Simulation summary

1. perovskite LaScO3: derived from the RPA on the volume (on r2SCAN's orbitals) RPA mass density 5.80 g/cc [measured: density 5.786 g/cm³ (perovskite, from unit-cell volume)]
2. O4 Sn1 V1 (I4_1md): r2SCAN+U crystallographic density Dx 5.90 g/cc, energy above the convex hull of competing phases 40 meV per atom
3. Be1 F4 K1 Li1 (P6_3): HSE06 calculated band gap 9.21 eV
4. In1 Pd4 Si1 (Pnma): PBEsol bulk modulus K 155 GPa
5. Al1 H6 Li1 Rb2 (P-3m1): HSE06 calculated band gap 3.55 eV
6. B4 Cr1 (Im-3m): PBEsol+DMFT at 600 K with a fixed double counting, paramagnetic band gap of the paramagnetic state from DMFT 0.0 eV, DMFT mass enhancement 1.09, DMFT-calculated electronic heat capacity coefficient per f.u. 1.2 mJ/(mol K²), DMFT local moment μ_loc (instantaneous) 1.698 μB, long-time μ_loc (DMFT) 0.07 μB
7. Ir1 Ni1 O4 (I4_1md): r²SCAN atomic volume 9.9 Å³/atom
8. MgO (Fm-3m): derived from r2SCAN and from diffusion Monte Carlo on cohesion (with LDA's fixed nodes) DMC atomization energy per unit volume 0.554 eV/Å³